1. tetragonal BaSrCl2F2 (P4mm): r²SCAN formation energy from the elements -3.61 eV atom⁻¹
2. NdHO (P4/nmm): HSE06 (remark: 4f levels left out) calculated Eg^dir 3.47 eV
3. orthorhombic Sc3Ru intermetallic (Immm): r²SCAN bare conduction-electron plasma energy Ep 3.56 eV, minimum unscreened plasma energy over polarizations 2.87 eV, lowest volume plasmon energy Ep 8.44 eV, αs (opaque sample) 47 %, T_vis of a 10 nm film 25 %, hyperbolic bandwidth 0.00 eV
4. hexagonal francium mercury fluoride (FrHg3F9) (P6/mmm): r²SCAN density of states at the Fermi level 0.31 per eV per atom
5. tetragonal TaV2Al4 intermetallic (I4/mmm): r²SCAN magnitude of e²qQ/h at the V site 6.68 MHz, highest ν_NQR(V) 1.43 MHz, Vzz at the Al nucleus -2.12 ×10²¹ V/m², (Vxx − Vyy)/Vzz at the Al site 0.20, magnitude of e²qQ/h at the Al site 7.52 MHz, highest ν_NQR(Al) 2.24 MHz
6. ZnSeO4 (Pnma): r²SCAN me* (DOS) 0.43 m_e, 300 K effective density of conduction-band states NC 7.1e+18 per cm³, energy offset of the second conduction band from the first 1.68 eV, hole effective mass 2.8 m_e, hole DOS mass mdh 4.7 m_e, effective density of states at the valence band edge at room temperature 2.5e+20 per cm³
7. orthorhombic Sc2Ga5Al intermetallic (Pbam): r²SCAN Vzz at the Sc nucleus -0.09 ×10²¹ V/m², (Vxx − Vyy)/Vzz at the Sc site 0.26, magnitude of e²qQ/h at the Sc site 0.462 MHz, highest ν_NQR(Sc) 0.098 MHz, Vzz at the Al nucleus 1.93 ×10²¹ V/m², (Vxx − Vyy)/Vzz at the Al site 0.13
8. Ti2Pd9Cu (P4/mmm): r²SCAN Ti 3d partial density of states at the Fermi level per eV per Ti atom 0.45, Pd 4d partial density of states at the Fermi level per eV per Pd atom 0.52, Cu 3d partial density of states at the Fermi level per eV per Cu atom 0.25